Simulation summary

crystal & space group & method & remark & magnetization M [Bohr magnetons per atom] \\
\hline
ordered Ge$_{0.5}$Si$_{0.5}$O$_2$ & P$\bar{4}$2$_1$m & HSE & - & 0.00 \\
Ga$_3$HfN$_4$ & P3m1 & r²SCAN & - & 0.00 \\
LuTaCN & P4/nmm & r2SCAN+rVV10 & - & 0.00 \\
BaAuSnSb & Cmcm & r2SCAN+rVV10 & - & 0.00 \\
LiCaF$_3$ & Pm$\bar{3}$m & GGA-PBEsol & - & 0.00 \\
KZnH$_3$ & Pm$\bar{3}$m & r²SCAN & - & 0.00 \\
SmCoGe2 & Cmcm & r²SCAN & 4f moments left out & 0.00 \\
YSc$_2$Te$_3$ & P6$_3$/mmc & r²SCAN & - & 0.09 \\